HSE06 run on HfTi2SSe5 (P3m1) (remark: doubtful) finished: calculated electronic band gap = 0.37 eV
GGA-PBEsol run on orthorhombic Fe4Co4PtNi (Amm2, #38) finished: calculated electronic band gap = 0.00 eV
HSE06 run on monoclinic Ca3Al2In4 (C2/m, #12) finished: calculated electronic band gap = 0.00 eV
SG4 run on trigonal ScNb3C2P2 (P3m1, #156), uniaxially strained by +0.5% along [1-100] finished: calculated electronic band gap = 0.00 eV
HSE06 run on orthorhombic TiSiGe (Amm2, #38) finished: calculated electronic band gap = 0.00 eV
r2SCAN0 run on CF5NS2 (P-1), +1% biaxial strain in the (100) plane finished: calculated electronic band gap = 5.71 eV
SCAN0 run on orthorhombic PbSnMgTe3 (Imm2, #44) finished: calculated electronic band gap = 1.09 eV
HSE12 run on hexagonal TiMoS2Te2 (P-6m2, #187) finished: calculated electronic band gap = 0.00 eV
B1WC run on monoclinic TeAsBr (C2/m, #12) finished: calculated electronic band gap = 0.93 eV
GGA-PBEsol run on orthorhombic Li2MgBr4 (Cmmm, #65), +1.6% strain along [010], no Poisson relaxation finished: calculated electronic band gap = 4.51 eV
r2SCAN+D3(BJ) run on triclinic C23H11F5Te2S2 (P-1, #2) finished: calculated electronic band gap = 1.66 eV
GAM run on orthorhombic HgZnSn2Sb4 (Ama2, #40) finished: calculated electronic band gap = 0.00 eV
MS-PBEl run on tetragonal TiCoPtAl (P4_222, #93) finished: calculated electronic band gap = 0.00 eV
HSE12s run on orthorhombic La3Rh2ZnGa2 (Imm2, #44) finished: calculated electronic band gap = 0.00 eV
HSE12 run on orthorhombic CdAlF5 (Immm, #71) finished: calculated electronic band gap = 7.67 eV
HSE06 run on AlB2-type ZrB2 (P6/mmm), -1% uniaxial strain along [1-100] finished: calculated electronic band gap = 0.00 eV
HSE06 run on monoclinic LiAs3O8 (C2/m, #12), +3% (001) biaxial strain, out-of-plane dimension fixed finished: calculated electronic band gap = 2.72 eV
r²SCAN run on orthorhombic CaLuSi2 (Amm2, #38) finished: calculated electronic band gap = 0.00 eV
Hartree-Fock run on cubic krypton (Kr) (Fm-3m, #225), 1.5 GPa finished: calculated electronic band gap = 15.94 eV; vs experiment: Kr (solid, Fm-3m) at ambient pressure: band gap = 11.62 eV (4.2 K, exciton absorption series limit)
HISS run on tetragonal Nb6WPd (I4/mmm, #139) finished: calculated electronic band gap = 0.00 eV
HSE06 run on tetragonal HfW3N2 (P4mm, #99) finished: calculated electronic band gap = 0.00 eV
GGA-PBEsol run on tetragonal CrMnCu6 (P4/mmm, #123) (remark: not the ground state) finished: calculated electronic band gap = 0.00 eV
HSE06 run on orthorhombic Rb2CuAgHfTe4 (C222, #21) finished: calculated electronic band gap = 2.18 eV
r2SCAN+D3(BJ) run on monoclinic LiH3NBr (P2_1, #4) finished: calculated electronic band gap = 5.27 eV